Computed values

1. ZnInGa2 in P4/mmm: r²SCAN average Bader volume of Zn 15.6 Å³, average Bader volume of In 22.5 Å³, average Bader volume of Ga 19.3 Å³
2. tetragonal Zr₄PdSi in P4/mcc, #124: r²SCAN average Bader volume of Zr 18.7 Å³, average Bader volume of Pd 22.4 Å³, average Bader volume of Si 21.9 Å³
3. orthorhombic RhBi₂ in Pnnm, #58: r2SCAN+rVV10 average Bader volume of Rh 19.8 Å³, average Bader volume of Bi 26.8 Å³
4. orthorhombic LaNiZn in Pnma, #62: r²SCAN average Bader volume of La 22.2 Å³, average Bader volume of Ni 18.6 Å³, average Bader volume of Zn 17.6 Å³